HSE06-D3(BJ)//r2SCAN+rVV10 with a CCSD(T) cluster correction predicts that the etch step (*O)3Si(CF3) + H2O(g) → (*O)2Si(CF3)(OH) + *OH (H2O breaking the Si-O back bond) on α-cristobalite SiO2(101) with 4.9 single silanols per nm² (1.63 nm² cell) (remark: r2SCAN+rVV10 missed its lab check on barriers; a higher saddle may lie on the way) has a ΔE‡ relative to the adsorbed reactants of 1.66 eV, an ETS (relative to separated reactants) of 1.14 eV and a reverse barrier of 1.04 eV.
HSE06-D3(BJ)//r2SCAN+rVV10 predicts that the etch step (*Si)Ge(OH)3 + HCl(g) → *SiH + GeCl(OH)3(g) (HCl breaking the last Ge-Si back bond) on Si(111), with one H on each top Si atom (1.15 nm² cell) (remark: r2SCAN+rVV10 missed its lab check on barriers) has a ΔE‡ relative to the adsorbed reactants of 1.78 eV, an ETS (relative to separated reactants) of 1.33 eV and an Ea,rev (from adsorbed products) of 1.65 eV.